{"compound": "Ru3HgC", "space_group": "R-3m", "method": "DFT-PBE", "largest on-site spin moment [μ_B]": 0.083}
{"compound": "luzonite-type Al₀.₂₅Ga₀.₇₅As", "method": "DFT-PBE", "mixing energy relative to AlAs and GaAs in the F4̄3m structure [meV per atom]": 2.802}
{"compound": "rh-diindium trioxide(0001) surface", "system": "7.3 Å slab", "method": "PBE+D3", "EA [eV]": 5.12, "experiment": "In2O3 (Ia-3): electron affinity 4.5 eV"}
{"compound": "GeCu₂O₄", "space_group": "Fddd", "system": "Sb-for-Cu substitution, on 1 of 8 sublattice sites", "method": "PBE+D3(BJ)+U", "remark": "doubtful: the moment doesn't fit the electron count, so bands are partly filled on this k-mesh", "total spin moment m_s of the cell [μ_B]": 0.571, "largest on-site spin moment [μ_B]": 0.676}